{"compound": "NbW3S8", "space_group": "Pmm2", "system": "+3.6% biaxial strain in the (010) plane", "method": "LDA", "computed band gap [eV]": 0.00}
{"compound": "hexagonal NbSSe", "space_group": "#186", "system": "under an applied pressure of 1 GPa", "method": "r²SCAN", "computed band gap [eV]": 0.00}
{"compound": "monoclinic In3GaAl2Sb6", "space_group": "#8", "method": "HSE06@PBE", "computed band gap [eV]": 0.67}
{"compound": "trigonal ordered Sn0.2Si0.8C", "space_group": "#156", "system": "+1.5% (0001) biaxial strain", "method": "HSE06@PBE", "computed band gap [eV]": 1.87}
{"compound": "Mo2S3Se", "system": "sheet", "method": "WC", "computed band gap [eV]": 1.73}
{"compound": "V6GaSn", "space_group": "Pm-3", "system": "no spin", "method": "PBE", "computed band gap [eV]": 0.00}
{"compound": "MnFeCoNi9", "space_group": "P4mm", "method": "SCAN", "computed band gap [eV]": 0.00}
{"compound": "BiSbTe3", "space_group": "C2/m", "system": "C2/m order with 56% unlike pairs", "method": "r2SCAN+D3(BJ)", "computed band gap [eV]": 0.26}